Computed values

## Hf3Rh2PdGaAl2 (space group Amm2)
PBEsol results
lowest optical phonon frequency at Γ (imaginary shown as negative): 96.22 1/cm

## Ca3InO (space group P63/mmc)
MACE-MPA-0 (machine-learned potential) results
lowest optical phonon frequency at Γ (imaginary shown as negative): 29.81 1/cm

## AuAsTe (space group P21/c)
PBEsol results
lowest optical phonon frequency at Γ (imaginary shown as negative): 34.65 1/cm

## LaRu2NiGa4 (space group R-3m)
SevenNet-l3i5 (machine-learned potential) results
lowest optical phonon frequency at Γ (imaginary shown as negative): 73.00 1/cm

## Zn3S2Te (space group P63mc)
MACE-MPA-0 (machine-learned potential) results
lowest optical phonon frequency at Γ (imaginary shown as negative): 25.79 1/cm

## Ru4Ir4Co (space group I4/mmm)
PBEsol results
lowest optical phonon frequency at Γ (imaginary shown as negative): 128.4 1/cm

## SrMgBiI (space group R-3m)
LDA results
lowest optical phonon frequency at Γ (imaginary shown as negative): 32.28 1/cm

## Ca2Pt2GaSn3 (space group Cm)
PBEsol results
lowest optical phonon frequency at Γ (imaginary shown as negative): 58.14 1/cm